We ran DFT (r2SCAN) on NbO2 (space group #5) and found that its L* (CIELAB colour) is 54, its a* is -7, its b* is 5 and its chroma (C*ab) is 8.
When Sc5MnCu4 (space group P4/mmm) is calculated with DFT (r2SCAN), the largest sphere-integrated spin magnetic moment is 3.95 Bohr magnetons.
We ran DFT (r2SCAN) on rock-salt SnS and found that its L* (CIELAB colour) is 79, its a* is -1, its b* is -3 and its chroma (C*ab) is 3.
We ran hybrid DFT (HSE06) on ordered Rb0.5Li0.5F (space group #15) and found that its calculated direct band gap is 8.60 eV and its calculated band gap in the presence of spin-orbit coupling is 8.58 eV.
When Y3Mg3Pt2Ag (space group P-62m) is calculated with DFT (r2SCAN), the ρ × λ (worst axis) is 25.0 ×10⁻¹⁶ Ω m².
We ran DFT (r2SCAN) on Y2ScIn2 (space group P4/mbm) and found that its EFG tensor eigenvalue Vzz for In is -6.62 ×10²¹ V/m², its EFG asymmetry (In) is 0.54, its magnitude of the In quadrupole coupling constant is 123 MHz and its highest NQR transition frequency for In is 20.1 MHz.
When LaMoO4 (space group #15) is calculated with r2SCAN+U, the 44 component of the elastic stiffness tensor in Voigt notation is 56.3 GPa, the 55 component of the elastic stiffness tensor in Voigt notation is 53.5 GPa, the 66 component of the elastic stiffness tensor in Voigt notation is 48.0 GPa, the 15 component of the elastic stiffness tensor in Voigt notation is 13.2 GPa, the 25 component of the elastic stiffness tensor in Voigt notation is 4.2 GPa and the 35 component of the elastic stiffness tensor in Voigt notation is -14.3 GPa.
We ran DFT (r2SCAN) on Sc2Cr4Zn3C3 (space group C2/c) and found that its mean net atomic charge of Sc from Bader analysis is 1.63 e, its mean net atomic charge of Cr from Bader analysis is 0.91 e, its mean net atomic charge of Zn from Bader analysis is -0.61 e and its mean net atomic charge of C from Bader analysis is -1.69 e.
When Ba2Mg4SnGe3 (space group #115) is calculated with DFT (r2SCAN), the mean atomic volume is 25.7 Å³/atom.
We ran r2SCAN+rVV10 on AgCuIn2Te2Se2 (space group #5) and found that its mean Bader basin volume V_Bader of Ag is 24.2 Å^3, its mean Bader basin volume V_Bader of Cu is 16.4 Å^3, its mean Bader basin volume V_Bader of In is 23.0 Å^3, its mean Bader basin volume V_Bader of Te is 39.0 Å^3 and its mean Bader basin volume V_Bader of Se is 32.1 Å^3.
When ZrTiO4 (space group P21212) is calculated with DFT (r2SCAN), the energy above the convex hull is 56 meV atom⁻¹, the cohesive energy Ec is 7.10 eV atom⁻¹ and the volumetric mass density is 4.95 g cm⁻³. Measurements on ZrTiO4 (orthorhombic, Pbcn) find a density of 5.15 g/cm³ (theoretical density from unit cell).
We ran DFT (r2SCAN) on Ca2PtSn (space group #11) and found that its unscreened plasma frequency is 2.38 eV, its root-mean-square Fermi velocity is 4.34 ×10⁵ m/s, its ρλ is 41.8 ×10⁻¹⁶ Ω m², its ωp,min is 1.04 eV, its largest intraband plasma frequency is 3.76 eV and its product of bulk resistivity and mean free path (ρ0λ) along the optimal axis is 17.6 ×10⁻¹⁶ Ω m².